Computed values

| Formula | System | Theory | Remark | Result |
|---|---|---|---|---|
| interstitial H near the interface of HfO2/SiO2 on Si(110) | 0.1 Å into the Si from interface 1, the upper (110) face of Si against SiO2, bonded to 1 O at charge +1, bonded to 1 Si at charge -1 | DFT-HSE06 | one site in one model; its depth differs with its charge; this method missed its lab check | (+1/-1) charge transition level above the Si VBM 1.03 eV; CTL (+1/-1) depth below the Si CBM 0.09 eV; E_t − E_v (+1/-1), a-SiO2 4.57 eV; separation between the amorphous SiO2 conduction-band edge and the +1/-1 trap level, E_C − E_t 2.90 eV; E_t − E_v (+1/-1), a-HfO2 3.88 eV; separation between the amorphous HfO2 conduction-band edge and the +1/-1 trap level, E_C − E_t 1.67 eV |
| near-interface H interstitial in SiO2/Si(111) | 0.1 Å into the amorphous SiO2 from interface 1, bonded to 2 Si at charge +1, bonded to 1 Si at charge -1 | HISS | one site in one model; a metastable level in HSE06; the same calculation in HSE06 missed its lab check | (+1/0) charge transition level above the Si VBM 0.87 eV; (0/-1) charge transition level above the Si VBM 1.02 eV |